DFT results

crystal, system, method, remark, result
Si–Si bond scission by OH⁻ in water for the silicon model cluster Si(OH)3–SiH3, "3 added explicit waters, c(etchant) = 1 mol/L, along the associative path", PBE0-D3(BJ)/SMD//B3LYP-D4, this method missed its lab check, largest free energy barrier at 25 °C measured from the reactants or any preceding minimum 53.9 kJ/mol; log10 of the reaction rate per bond in 1/s from the Eyring equation at 25 °C with 1 M etchant 3.3
aqueous-phase Si–C scission by HF2⁻ in the Si(OH)3-C(SiH3)3 cluster model of SiC or SiCO, "3 added explicit waters, c(etchant) = 1 mol/L, along the associative path", LC-ωPBE-D3(BJ)/SMD//B3LYP-D4, this method missed its lab check, largest free energy barrier at 25 °C measured from the reactants or any preceding minimum 102.0 kJ/mol; log10 of the reaction rate per bond in 1/s from the Eyring equation at 25 °C with 1 M etchant -5.1
aqueous cleavage of the Al-O bond of [AlF2(H2O)3-OH2]⁺ by water, "H₂O/H₂O exchange in pure water, 3 explicit waters in addition to the reactants", ωB97M-V/C-PCM//B3LYP-D4, this method missed its lab check; ωB97M-V's barriers on metals are below measured ones, largest free energy barrier at 25 °C measured from the reactants or any preceding minimum 29.5 kJ/mol; base-10 logarithm of the per-bond Eyring rate (s⁻¹) in neat water at 25 °C 7.6
Si–Si bond scission by HF2⁻ in water for the silicon model cluster SiH2(SiH3)–SiH3, "3 added explicit waters, c(etchant) = 1 mol/L, along the associative path", PBE0-D3(BJ)/SMD//B3LYP-D4, "this method missed its lab check; rough, as its top isn't a saddle", largest free energy barrier at 25 °C measured from the reactants or any preceding minimum 116.9 kJ/mol; log10 of the reaction rate per bond in 1/s from the Eyring equation at 25 °C with 1 M etchant -7.7
Si-F bond scission by NH3 in the halogen-etched Si model cluster Si(SiH3)3-F in water, "3 added explicit waters, c(etchant) = 1 mol/L, along the associative path", ωB97M-V/SMD//B3LYP-D4, this method missed its lab check, largest free energy barrier at 25 °C measured from the reactants or any preceding minimum 76.2 kJ/mol; log10 of the reaction rate per bond in 1/s from the Eyring equation at 25 °C with 1 M etchant -0.6; log_10 of the per-bond second-order Eyring rate constant (M⁻¹ s⁻¹) at 25 °C in the dilute limit -0.6
aqueous cleavage of the Ge-Ge bond of Ge(GeH3)(OH)2-GeH3 (a cluster model of germanium) by water (helped by F⁻), "3 added explicit waters, c(etchant) = 1 mol/L, associative path instead of the lowest path located", PBE0-D3(BJ)/SMD//B3LYP-D4, this method missed its lab check; ωB97M-V's barriers for Ge and SiGe are far above those from measured etch rates, largest free energy barrier at 25 °C measured from the reactants or any preceding minimum 112.4 kJ/mol
the aqueous oxidation of the Ge-Si bond of Ge(SiH3)(OH)2-SiH3 (a cluster model of SiGe) by H2O2 with HCl, "3 further explicit waters, etchant at 1 mol/L, its parts already together, an alternative to the lowest path found, multistep oxidation", ωB97M-V/C-PCM//B3LYP-D4, this method missed its lab check; ωB97M-V's barriers for Ge and SiGe are far above those from measured etch rates, largest free energy barrier at 25 °C measured from the reactants or any preceding minimum 84.7 kJ/mol
aqueous-phase attack of the HF2⁻ ion that cleaves the Si–N bond of Si(NH2)(OH)2-NH2 (a cluster representing silicon nitride), "3 added explicit waters, c(etchant) = 1 mol/L, along the associative path", PBE0-D3(BJ)/SMD//B3LYP-D4, this method missed its lab check; ωB97M-V's Si-N barriers are far below those from measured etch rates, largest free energy barrier at 25 °C measured from the reactants or any preceding minimum 43.6 kJ/mol; log10 of the reaction rate per bond in 1/s from the Eyring equation at 25 °C with 1 M etchant 5.2
H3PO4-aided reaction of Si(NHSiH3)(NH2)2-NH2 (SiN cluster model) with liquid water to break the Si-N bond, "3 added explicit waters, c(etchant) = 1 mol/L, along the associative path", ωB97M-V/C-PCM//B3LYP-D4, this method missed its lab check; ωB97M-V's Si-N barriers are far below those from measured etch rates, largest free energy barrier at 25 °C measured from the reactants or any preceding minimum 26.6 kJ/mol; log10 of the reaction rate per bond in 1/s from the Eyring equation at 25 °C with 1 M etchant 8.1
aqueous cleavage of the Al-O bond of Al(OH)2(H2O)-OSi(OH)3 (a cluster model of a silicate of Al) by water, "extra explicit H2O: 3, medium: pure water, reaction: hydrolysis", LC-ωPBE-D3(BJ)/SMD//B3LYP-D4, "this method missed its lab check; the metal has fewer neighbors than in many solids, so may react far more easily than its film; the metal may hold too few waters; ωB97M-V's barriers on metals are below measured ones; forms with a further bridge, which can be much lower, were left out", largest free energy barrier at 25 °C measured from the reactants or any preceding minimum 42.1 kJ/mol; base-10 logarithm of the per-bond Eyring rate (s⁻¹) in neat water at 25 °C 5.4
"attack by H2O2, with retention of its O–O bond, that ruptures the Si–O bond of a Si(OSiH3)(OH)2-OSiH3 cluster representing SiO2 in aqueous medium", "3 added explicit waters, c(etchant) = 1 mol/L, along the associative path", ωB97M-V/SMD//B3LYP-D4, this method missed its lab check, largest free energy barrier at 25 °C measured from the reactants or any preceding minimum 82.2 kJ/mol; log10 of the reaction rate per bond in 1/s from the Eyring equation at 25 °C with 1 M etchant -1.6; log_10 of the per-bond second-order Eyring rate constant (M⁻¹ s⁻¹) at 25 °C in the dilute limit -1.6
"Si-H scission by HF2⁻ (aq., Si(GeH3)2F-H cluster for SiGe)", "3 added explicit waters, c(etchant) = 1 mol/L, associative path instead of the lowest path located", r2SCAN-D4/SMD//B3LYP-D4, "this method missed its lab check; rough, as a constrained structure stands in for a saddle", largest free energy barrier at 25 °C measured from the reactants or any preceding minimum 47.0 kJ/mol